Simulation summary

Q: What does DFT-r2SCAN give for an In atom (neighbours O at 2.05, 2.10 and 2.18 Å; H at 1.70 Å; nearest metal Zn at 2.99 Å; 1.7 Å from the defect) at an O vacancy holding two H (charge 0; as two H on metals; the missing O was bonded to 2 In and 1 Ga; nearest metals Ga at 1.9 Å, In at 2.3 Å, In at 2.3 Å, In at 3.5 Å and Zn at 4.0 Å) in amorphous InGaZnO4 of low density (4.75 g/cm³) (remark: such values missed their lab check, which had only other elements; a learned potential made the glass)?
A: The ¹¹⁵In C_Q is -481 MHz and the EFG asymmetry parameter η is 0.09.